Calculated properties

Within PBE0-D3(BJ) on r2SCAN+rVV10 geometries, one He atom in non-crystalline sp² BN (guest in the most stable position of one cell, its centre 3.14 Å from the nearest atom of the empty glass, nearest guest–host pair He–B at 3.14 Å) (remark: not checked against measurements; the glass is a bond-switching model) is found to have a solution energy E_sol (gas-phase reference, negative = bound) of -0.05 eV.

Within r2SCAN+rVV10, monoclinic (P21/c) HfO2 (clamped to the polar phase's (011) plane at 0% biaxial strain, in its own lowest orientation) is found to have an average transverse effective charge Z*_T of Hf of 5.18 e and an average transverse effective charge Z*_T of O of -2.59 e.

Sb substituting for Si at the coincidence interface of C54 TiSi2(001) with Si-terminated 3C-SiC(111) (most stable site, one solute atom per 0.59 nm², matched at 3:7 surface cells, rotated by 10.7°, SiC strained by 1.6% and 1%, with a the shortest axis and c the longest) was studied in r2SCAN (remark: an idealized interface, with no sites tried inside the SiC), where its distance between the antimony solute and its closest silicon neighbor equals 2.53 Å, its distance between the antimony solute and its closest titanium neighbor equals 2.67 Å, its distance between the antimony solute and its closest carbon neighbor equals 3.15 Å, its Bader partial charge of the Sb impurity atom equals -0.63 e, its magnetic moment of the Sb solute (Hirshfeld) equals 0.00 Bohr magnetons and its Voronoi cell volume of the Sb solute equals 16.8 Å^3.

A Ga atom (with a share of the trapped electrons; neighbours O at 1.87, 1.91 and 1.97 Å; nearest metal Ga at 2.54 Å; 3.46 Å from the defect) at interstitial H (charge -1; as a hydroxyl; nearest metals Ga at 2.4 Å, In at 2.7 Å, In at 2.8 Å, Ga at 3.1 Å and Zn at 3.4 Å) in amorphous In-Ga-Zn oxide (In:Ga:Zn = 1:3:2) was studied in r2SCAN (remark: a learned potential made the glass; metals trap two of the electrons, and in HSE06 such forms are almost never as stable as charge +1), where its change in atomic-sphere s occupancy Δn_s (same atom, with the defect minus without) equals 0.10.

A Zn atom (bonded to 5 O; 3.13 Å from the defect) at interstitial H (charge -1; as a hydroxyl; nearest metals Ga at 2.3 Å, In at 2.7 Å, In at 2.7 Å, Zn at 3.1 Å and In at 3.2 Å) in amorphous InGaZnO_x (In/Ga/Zn molar ratio 3/1/2) was studied in LAK on r2SCAN geometries (remark: such values missed their lab check; a learned potential made the glass; metals trap two of the electrons, and in HSE06 such forms are almost never as stable as charge +1; includes a lasting rearrangement of the glass), where its zinc-67 quadrupolar coupling C_Q equals 13.6 MHz.

a free-standing (0001) film of 3 cation layers cut from wurtzite (P63mc) AlN (2×2 cell, with 3 × (F⁻ added on the positive face and H⁺ added on the negative face) per 33 Å² cell) was studied in r2SCAN+rVV10 (remark: not checked against measurements), where its surface energy σ (mean of both faces, relative to the crystal and free HF at 0 K) equals 0.0 J/m2 and its E − E(bulk P63mc wurtzite + free HF) at 0 K equals -1.2 meV per cation.

benzotriazole adsorbed on bare NiSi(010), in the setting Pnma, whose b is the shortest axis (adsorbed without dissociation, 0.89/nm²) was studied in vdW-DF2 (remark: the thin slab distorts; the surface is metastable, as it has a lower form), where its minimum N-Si distance between adsorbate N and surface Si equals 1.82 Å.

An O atom (bonded to 1 Ga and 2 Zn at 1.87 to 1.92 Å) in a-InGaZnO4 (cooling rate 270 K/ps) (quenched structure 8, no defects) was studied in HSE06 on r2SCAN geometries (remark: such values missed their lab check; a learned potential made the glass), where its ¹⁷O quadrupolar coupling constant C_Q equals 3.39 MHz.

Within HSE06, the point defect B(i) in beta-Si3N4 (remark: the guest may have taken a host atom's site) is found to have a nearest-neighbour distance d_NN of B (neighbour: N), charge +1 of 1.47 Å and a nearest-neighbour distance d_NN of B (neighbour: N), charge 0 of 1.49 Å.

Within r2SCAN with spin–orbit coupling, MgAu2Ga intermetallic [P6_3/mmc] (r²SCAN geometry) is found to have a ballistic conductance per unit area across the (0001) plane of 0.344 ×10¹⁵ S/m², a ballistic conductance per unit area across the (10-10) plane of 0.585 ×10¹⁵ S/m², a ballistic conductance per unit area across the (11-20) plane of 0.562 ×10¹⁵ S/m² and a ballistic conductance per unit area across the (10-11) plane of 0.558 ×10¹⁵ S/m².

Within harmonic transition-state theory on RPBE//rev-vdW-DF2, the reaction BHCl* → BCl* + H* on Rh(211) is found to have a lg(k_rev/s⁻¹) at 300 °C, site-normalised, unit coverages of 8.0.

the Σ21 (541)[-111] symmetric tilt grain boundary in bcc W was studied in RPBE (remark: not checked against measurements), where its separation work equals 4.26 J/m2.